DFT results

crystal & space group & functional & result \\
\hline
EuTa2O6 & P4/mmm & DFT-r2SCAN & absolute local spin moment on Eu including SOC 6.63 μ_B \\
La6Au2In & Immm & DFT-r2SCAN & Fermi-level DOS projected onto La 5d orbitals (per eV per La atom) 1.31; Fermi-level DOS projected onto La 4f orbitals (per eV per La atom) 0.14; Fermi-level DOS projected onto Au 5d orbitals (per eV per Au atom) 0.093; Fermi-level DOS projected onto In 5s orbitals (per eV per In atom) 0.033; Fermi-level DOS projected onto In 5p orbitals (per eV per In atom) 0.54 \\
LaAg8Te6 & R-3 & r2SCAN+rVV10 & ħω_p 1.86 eV; r.m.s. Fermi speed 3.06 ×10⁵ m/s; figure of merit ρ$_{0λ}$ 47.7 ×10⁻¹⁶ Ω m²; smallest principal plasma frequency 1.51 eV; largest principal plasma frequency 2.01 eV; resistivity × MFP along the best axis 42.3 ×10⁻¹⁶ Ω m² \\
LiLaPt$_{2}$Ge$_{2}$ & P$\bar{3}$m1 & DFT-r2SCAN & theoretical energy gap 0.0 eV \\